Computed values

We ran r2SCAN meta-GGA on the complex formed by Sc substituting for Hf and Ba substituting for Hf in monoclinic HfO$_{2}$ (remark: the host may rearrange around Ba_Hf–Sc_Hf(0); the host may rearrange around Ba_Hf(+1); a lower state of Ba_Hf(+1) may be missing) and found that its binding energy (positive if they attract) (Ba_Hf(+1) + Sc_Hf(-1) → Ba_Hf–Sc_Hf(0)) is 0.94 eV.